Calculated properties

Compound & Case & Functional & Remark & Result \\
\hline
reduced-density amorphous InGaZnO$_4$ (ρ = 4.75 g cm⁻³) & Ga atom (bonded to 4 O at 1.81 to 1.90 Å) (the higher in coupling of 2 such), pristine structure from quench run 1 & LAK on r2SCAN geometries & such values missed their lab check; a learned potential made the glass; the sign means little, as η is near 1 & NQCC C_Q for Ga-71 18.0 MHz \\
amorphous In-Ga-Zn-O (In:Ga:Zn = 4:2:3) & Ga atom (bonded to 4 O; 3.75 Å from the defect) at an O vacancy holding one H (charge -1; as H on metal; the missing O was bonded to 2 In and 2 Zn; nearest metals In at 2.1 Å, Zn at 2.2 Å, Zn at 2.3 Å, In at 2.4 Å and In at 2.8 Å) & LAK on r2SCAN geometries & such values missed their lab check; a learned potential made the glass; it may ionize in a larger cell; metals trap two of the electrons, and in HSE06 such forms are almost never as stable as charge +1 & NQCC C_Q for Ga-71 -18.9 MHz \\
amorphous In-Ga-Zn-O (In:Ga:Zn = 2:2:1) & Ga atom (bonded to 4 O; 3.87 Å from the defect) at interstitial H (charge -1; as H on metal; nearest metals In at 1.7 Å, In at 3.1 Å, In at 3.2 Å, Ga at 3.4 Å and Ga at 3.5 Å) & LAK on r2SCAN geometries & such values missed their lab check; a learned potential made the glass; usually not the lowest form at this charge; includes a lasting rearrangement of the glass & NQCC C_Q for Ga-71 -12.6 MHz \\
amorphous In-Ga-Zn oxide (In:Ga:Zn = 1:2:1) & Ga atom (bonded to 4 O at 1.83 to 1.89 Å), defect-free, quenched sample 3 & HSE06 on r2SCAN geometries & such values missed their lab check; a learned potential made the glass & NQCC C_Q for Ga-71 19.3 MHz \\
amorphous Ga$_2$O$_3$ (a-Ga$_2$O$_3$) & Ga atom (bonded to 5 O at 1.92 to 2.05 Å), pristine structure from quench run 4 & r²SCAN & such values missed their lab check; a learned potential made the glass; the sign means little, as η is near 1 & NQCC C_Q for Ga-71 -19.4 MHz; electric field gradient asymmetry parameter 0.95 \\